First-principles data

the gas-phase dissociative ionization e⁻ + Al(NH2)2 → Al(NH2) + NH2⁺ + 2 e⁻ by r2SCAN-D4//ωB97X-D3(BJ) (remark: not checked against measurements) → reaction threshold energy from thermochemistry at 0 K 13.86 eV
Ti(CH3NCH2)(N(CH3)2) adsorbed on Si-terminated C49-TiSi2(021) (axes a < c < b) by optB88-vdW//rev-vdW-DF2 (remark: the same calculation in rev-vdW-DF2 missed its lab check) → formation energy taking Ti(s), CH4(g), NH3(g) and H2(g) as the reference states 1.18 eV
Ni-Al compound Ni3Al (space group Pm-3m, no. 221), one O atom captured by the Al monovacancy, O coordination: 4 Ni + 1 Al by r²SCAN (remark: run without spin, though r2SCAN would give the crystal moments) → Bader charge on O -1.20 e, Bader atomic volume of oxygen 9.1 Å^3
Rh (space group Fm-3m, no. 225), isolated 0.67 nm thick (110) slab, slab of 5 atomic layers, ordered H adlayer (9.8 atoms/nm²) on the top surface by PBEsol on rescaled r2SCAN geometries (remark: not checked against measurements) → hydrogen adsorption energy ΔE_ads per adatom (referenced to ½ H2, negative if favorable, without zero-point correction) -0.64 eV
amorphous InGaZnO4 (cooled at 3 K/ps), Zn atom (bonded to 4 O at 1.88 to 2.00 Å), defect-free, quenched sample 8 by HSE06 on r2SCAN geometries (remark: such values missed their lab check; a learned potential made the glass) → QCC C_Q for Zn-67 -19.4 MHz
α-quartz SiO2(0001) with 9.7 geminal silanols per nm², after adsorbing 2.8 HCl per nm², 1.44 nm² cell by HSE06//r2SCAN+rVV10 → VBM position of the slab on the absolute vacuum scale -9.20 eV, conduction band minimum of the slab relative to vacuum -2.08 eV
Os (space group P63/mmc), Co on Os's site by optB86b-vdW on r2SCAN geometries (remark: not checked against measurements) → solution energy of Co relative to bulk Co 0.44 eV
gas-phase dissociative electron attachment e⁻ + Ni(MeCp)H → Ni(MeCp) + H⁻ by B2GP-PLYP-D3(BJ)//ωB97X-D3(BJ) (remark: not checked against measurements) → reaction threshold energy from thermochemistry at 0 K 1.75 eV